According to r2SCAN with semicore states, a Zn atom (bonded to 5 O at 1.86 to 2.35 Å) in amorphous Ga-Zn oxide (Ga:Zn = 1:1) (defect-free, quenched sample 8) (remark: such values missed their lab check; a learned potential made the glass) has a nuclear quadrupole coupling constant C_Q of ⁶⁷Zn of -32.6 MHz. According to HSE06 on r2SCAN geometries, a Zn atom (bonded to 4 O; 3.02 Å from the defect) at an O vacancy (charge 0; the missing O was bonded to 4 Zn; nearest metals Zn at 1.6 Å, Zn at 1.9 Å, Zn at 1.9 Å, Zn at 3.0 Å and In at 3.6 Å) in a-In–Ga–Zn–O with cation ratio In:Ga:Zn = 1:1:4 (remark: such values missed their lab check; a learned potential made the glass) has a nuclear quadrupole coupling constant C_Q of ⁶⁷Zn of 31.0 MHz.